{"formula": "Cs2ZnMnCl6", "sg": "Fm-3m", "xc": "r2SCAN+U+rVV10", "cell volume per atom [Å^3/atom]": 25.4}
{"formula": "Sc4W2In3C3", "sg": "C2/c", "xc": "r2SCAN meta-GGA", "cell volume per atom [Å^3/atom]": 16.6}